{"formula": "Sn2Ge", "sg": "Fm-3m", "xc": "vdW-DF-cx", "calculated VBM–CBM gap [eV]": 0.00}
{"formula": "monoclinic Tl2BaPb2Te4", "sg": "C2/m, no. 12", "xc": "hybrid DFT (HSE06)", "calculated VBM–CBM gap [eV]": 0.85}